Computed values

formula  symmetry  case  method  γ_surf [J m⁻²]  lab value
Al2O3  Pnnm  (010) surface, 14.6 Å film  PBE  1.57  Al2O3 (phase not stated): mean surface energy 0.905 J/m² (polycrystal)